4H-SiC (P63mc), Pt on Si's site, 4H polytype, hexagonal (h) Si site, charge +2, no free-carrier scattering, 1e20 defects/cm³, averaged over directions / PBEsol (partly with r2SCAN force constants) + T-matrix and Boltzmann transport (remark: the same calculation in r2SCAN missed its lab check on dopants that give free carriers; the defect's scattering is probably a little low; from a small supercell, whose images affect the defect strongly) / lattice thermal conductivity at 300 K (with only the defect's force-constant change): 281 W/(m K)
bixbyite indium oxide, vanadium on the In site, C2-symmetric In site, charge +2, no free-carrier scattering, 1e20 defects/cm³ / r2SCAN + T-matrix and Boltzmann transport (remark: this method missed its lab check on dopants that give free carriers) / lattice thermal conductivity at 300 K (with only the defect's mass change): 13.1 W/(m K)
β-silicon nitride (P6₃/m), H on the N site (H(N)), 2c (on the threefold axis) N site, charge +2, no free-carrier scattering, 1e20 defects/cm³, averaged over directions / PBEsol (partly with r2SCAN force constants) + T-matrix and Boltzmann transport (remark: the same calculation in r2SCAN missed its lab check on dopants that give free carriers; the defect's scattering is probably a little low; this method makes the pure crystal's conductivity far too high; rough, as a distortion around the defect is nearly unstable) / lattice thermal conductivity at 300 K (free paths limited by boundaries to 20 nm): 17.2 W/(m K) / lattice thermal conductivity at 300 K (free paths limited by boundaries to 100 nm): 32.7 W/(m K) / lattice thermal conductivity at 300 K (free paths limited by boundaries to 1000 nm): 54.6 W/(m K)
wurtzite aluminum nitride, Cr on the Al site (Cr(Al)), charge +1, 2 unpaired electrons, no free-carrier scattering, 1e20 defects/cm³ / HSE06 (partly with r2SCAN force constants) + T-matrix and Boltzmann transport (remark: the same calculation in r2SCAN missed its lab check on dopants that give free carriers; the defect's scattering is probably a little low; leaves out scattering by the defect's spin or reorientation) / lattice thermal conductivity at 300 K (perpendicular to c): 218 W/(m K) / lattice thermal conductivity at 300 K (along c): 203 W/(m K)
α-Al2O3 (R-3c), Pb on Al's site, charge +1, no free-carrier scattering, 1e20 defects/cm³, averaged over directions / PBEsol (partly with r2SCAN force constants) + T-matrix and Boltzmann transport (remark: the same calculation in r2SCAN missed its lab check on dopants that give free carriers; the defect's scattering is probably a little low; may not be converged in the phonon mesh) / lattice thermal conductivity at 300 K (with only the defect's force-constant change): 31.9 W/(m K)
MgO (magnesium oxide) (Fm-3m), Er on the Mg site (Er(Mg)), charge +1, no free-carrier scattering, 1e20 defects/cm³ / r2SCAN + T-matrix and Boltzmann transport (remark: this method missed its lab check on dopants that give free carriers; the defect's scattering is probably a little low) / lattice thermal conductivity at 300 K (free paths limited by boundaries to 20 nm): 16.1 W/(m K) / lattice thermal conductivity at 300 K (free paths limited by boundaries to 100 nm): 23.9 W/(m K) / lattice thermal conductivity at 300 K (free paths limited by boundaries to 1000 nm): 30.3 W/(m K)
ZnInGaO₄ (indium gallium zinc oxide) (R3m), Al on the Ga site (Al(Ga)), ordered model, neutral, 1e20 defects/cm³ / r2SCAN + T-matrix and Boltzmann transport (remark: this method missed its lab check; the real, disordered material conducts heat much less well) / lattice thermal conductivity at 300 K (perpendicular to c): 26.3 W/(m K) / lattice thermal conductivity at 300 K (along c): 19.4 W/(m K)
C (carbon) (Fd-3m), substitutional Gd dopant (Gd(C)), charge -1, no free-carrier scattering, 1e20 defects/cm³ / HSE06 (partly with r2SCAN force constants) + T-matrix and Boltzmann transport (remark: the same calculation in r2SCAN missed its lab check on dopants that give free carriers; from a small supercell, whose images affect the defect strongly) / lattice thermal conductivity at 300 K (free paths limited by boundaries to 20 nm): 60.4 W/(m K) / lattice thermal conductivity at 300 K (free paths limited by boundaries to 100 nm): 154 W/(m K) / lattice thermal conductivity at 300 K (free paths limited by boundaries to 1000 nm): 277 W/(m K)
zincblende gallium arsenide (F-43m), H on the As site (H(As)), charge -2, H relaxed off the site, like an interstitial beside a vacancy, no free-carrier scattering, 1e20 defects/cm³ / r2SCAN + T-matrix and Boltzmann transport (remark: this method missed its lab check on dopants that give free carriers; may not be converged in the phonon mesh; rough, as an atom is too loosely held to be harmonic) / lattice thermal conductivity at 300 K (with only the defect's mass change): 34.8 W/(m K)
wurtzite gallium nitride (P6₃mc), Si on the Ga site (Si(Ga)), charge +1, no free-carrier scattering, 1e20 defects/cm³, averaged over directions / PBEsol (partly with r2SCAN force constants) + T-matrix and Boltzmann transport (remark: the same calculation in r2SCAN missed its lab check on dopants that give free carriers; the defect's scattering is probably a little low) / lattice thermal conductivity at 300 K (free paths limited by boundaries to 20 nm): 17.2 W/(m K) / lattice thermal conductivity at 300 K (free paths limited by boundaries to 100 nm): 40.8 W/(m K) / lattice thermal conductivity at 300 K (free paths limited by boundaries to 1000 nm): 86.5 W/(m K)
alpha-gallium oxide (R-3c), N on the O site (N(O)), charge -1, no free-carrier scattering, 1e20 defects/cm³, averaged over directions / r2SCAN + T-matrix and Boltzmann transport (remark: this method missed its lab check on dopants that give free carriers; the defect's scattering is probably a little low) / lattice thermal conductivity at 300 K (free paths limited by boundaries to 20 nm): 5.84 W/(m K) / lattice thermal conductivity at 300 K (free paths limited by boundaries to 100 nm): 9.07 W/(m K) / lattice thermal conductivity at 300 K (free paths limited by boundaries to 1000 nm): 13.4 W/(m K)
diamond cubic silicon (Fd-3m), substitutional S dopant (S(Si)), charge +2, no free-carrier scattering / PBEsol (partly with r2SCAN force constants) + T-matrix and Boltzmann transport (remark: the same calculation in r2SCAN missed its lab check on dopants that give free carriers; from a small supercell, whose images affect the defect strongly) / lattice thermal conductivity at 300 K (1e17 defects/cm³): 131 W/(m K) / lattice thermal conductivity at 300 K (1e18 defects/cm³): 131 W/(m K) / lattice thermal conductivity at 300 K (1e19 defects/cm³): 128 W/(m K) / lattice thermal conductivity at 300 K (1e20 defects/cm³): 107 W/(m K) / lattice thermal conductivity at 300 K (1e21 defects/cm³): 59.5 W/(m K)